Calculated properties

| Compound | Space group | Theory | Formation energy [eV per atom] |
|---|---|---|---|
| In4PSb3 | Amm2 | PET-OMAD-S (machine-learned potential) | -0.1 |